Calculated properties

polar orthorhombic HfO2 (space group Pca21), point defect V(O), charge -1, spin 1/2, on the O site with 4 Hf at a mean 2.18 Å, about C1 symmetry, nucleus: O with 3 Hf at 2.01 to 2.18 Å, 2.18 Å from the atom with the most spin by DD-PBE0 on HSE06 geometries (remark: the electron may be partly the host's own) => isotropic ¹⁷O hyperfine coupling a -13.8 MHz, axial ¹⁷O hyperfine coupling b (A∥ = a + 2b) -3.85 MHz, quadrupole coupling eQVzz/h of ¹⁷O 1.91 MHz, net spin on the atom (in its Voronoi cell) 0.056 electrons
sapphire (Al2O3), point defect V(Al), charge +2, spin 3/2, about C1 symmetry, nucleus: O with 4 Al at 1.86 to 1.98 Å, 2.3 Å from the atom with the most spin by PBEsol on HSE06 geometries (remark: a lower, rearranged state exists; the state is in doubt) => isotropic ¹⁷O hyperfine coupling a -6.04 MHz, axial ¹⁷O hyperfine coupling b (A∥ = a + 2b) -7.68 MHz, quadrupole coupling eQVzz/h of ¹⁷O 2.95 MHz, net spin on the atom (in its Voronoi cell) 0.140 electrons
alpha-quartz SiO2, (V(O)–Mg(Si)) defect complex, charge -1, spin 1/2, about C1 symmetry, nucleus: O with 1 Si at 1.55 Å and 1 Mg at 1.82 Å, 4.28 Å from the atom with the most spin by r2SCAN on HSE06 geometries (remark: in a test radical the isotropic part was over 25% off the all-electron value) => isotropic ¹⁷O hyperfine coupling a -3.26 MHz, axial ¹⁷O hyperfine coupling b (A∥ = a + 2b) -1.62 MHz
InGaZnO4 (space group P2/m), point defect O(i), Ga and Zn ordered in rows, charge -1, spin 1/2, about Cs symmetry, nucleus: O with 1 Ga at 1.96 Å and 3 In at 2.12 to 2.34 Å, 4.45 Å from the atom with the most spin by HSE06 (remark: this charge is never the stable one; the state is in doubt) => isotropic ¹⁷O hyperfine coupling a -26.4 MHz, axial ¹⁷O hyperfine coupling b (A∥ = a + 2b) -10.6 MHz, quadrupole coupling eQVzz/h of ¹⁷O 1.48 MHz, field-gradient asymmetry η 0.62, net spin on the atom (in its Voronoi cell) 0.059 electrons, net s spin on the atom (in its PAW sphere) 0.004 electrons